Calculated properties

[CCSD(T) embedded in RPA+] potassium fluoride, vacancy-mediated F self-diffusion, rock-salt, q=+1: 1NN hop barrier (d = 3.76 Å) = 0.73 eV
[r2SCAN on a learned potential's paths] ZrTi6Bi6 intermetallic (P6/mmm), vacancy-mediated Ti self-diffusion, path: the easiest: activation energy for migration = 2.12 eV
[DFT-r2SCAN] zinc(II) oxide, migration of the Fe interstitial, wurtzite, q=+2, unpaired electrons: 4 (remark: this method missed its lab check): hopping barrier within the (0 0 1) plane = 0.29 eV
[HSE06 on a learned potential's paths] Cd3Hg2S4Se (I-4m2), migration of the Cd interstitial, ion charge: 2, path: the easiest: activation energy for migration = 0.16 eV
[DFT-r2SCAN] yttrium oxyfluoride (R-3m), migration of the Co interstitial, rhombohedral, q=+1, unpaired electrons: 2 (remark: In r2SCAN the search met a form with two or more host atoms on other elements' sites, 1.6 eV under the path's top): barrier to migration along the (0 0 1) plane = 2.12 eV, E_m (3D, upper bound) = 2.92 eV
[DFT-HSE06] GeO2 (P3121), Mg migration by the interstitial mechanism, α-quartz, charge +2: E_mig along [0 0 1] = 0.14 eV
[RPA+ on r2SCAN's orbitals] Y2O3, Na migration by the interstitial mechanism, bixbyite, charge +1 (remark: this method missed its lab check): migration energy barrier for 3D percolation = 1.14 eV
[r2SCAN on a learned potential's paths] chalcopyrite cadmium germanium phosphide (I-42d), vacancy-mediated Cd self-diffusion, ion charge: 2, path: the easiest: activation energy for migration = 0.96 eV
[DFT-r2SCAN] gallium antimonide (F-43m), migration of the Ar interstitial, zinc-blende, q=0: migration energy (E_m) for three-dimensional transport = 1.27 eV
[DFT-HSE06] aluminum nitride (P63mc), La–vacancy pair moving on the Al sublattice, wurtzite, q=-3: barrier to migration along the (0 0 1) plane = 3.26 eV
[RPA+ on HSE06's orbitals] zinc telluride, migration of the Zr interstitial, zinc-blende, q=+1, unpaired electrons: 3 (remark: The search reached its limit of time before it had tried every likely hop, so a lower path is likelier than usual; If the spin changes on the way, to 1 unpaired electrons, the barrier in r2SCAN could be as low as 1.38 eV; this method missed its lab check): migration energy barrier for 3D percolation = 2.10 eV
[DFT-r2SCAN] aluminum oxide, migration of the Sb interstitial, corundum, q=-1 (remark: In r2SCAN a form with the displaced host atom further from the guest, or the host further rearranged, lies up to 0.2 eV below the lowest compact form; this method missed its lab check): migration energy barrier for 3D percolation = 1.07 eV